DFT results

When a neutral germanium-on-palladium antisite (Ge<sub>Pd</sub>) in Ge2 Pd1 Rh1 Sr1 (space group P4/nmm) (vs. pure elements, 30 atoms/cell) is calculated with SG4 (remark: doubtful: it includes the strain energy of another functional's geometry), the formation enthalpy is 0.50 eV.
We ran PET-MAD-S 1.6 (machine-learned potential) on a neutral boron-on-aluminum antisite (B<sub>Al</sub>) (site 1 of 2) in Al2 As5 B2 In1 (space group P1) (vs. pure elements, 30 atoms/cell) and found that its formation enthalpy is 1.76 eV.